DFT results

Calculations on an O atom (bonded to 1 Ga and 2 Zn; to 2 Ga and 2 Zn without the defect; 2.97 Å from the defect) at interstitial H (charge +1; as a hydroxyl; nearest metals In at 2.6 Å, Zn at 2.6 Å, In at 2.6 Å, Ga at 2.7 Å and Zn at 2.9 Å) in amorphous phase of InGaZnO₄ (3 K/ps quench) with HSE06 on r2SCAN geometries (remark: such values missed their lab check; a learned potential made the glass; includes a lasting rearrangement of the glass) yield an oxygen-17 quadrupolar coupling C_Q of 3.38 MHz.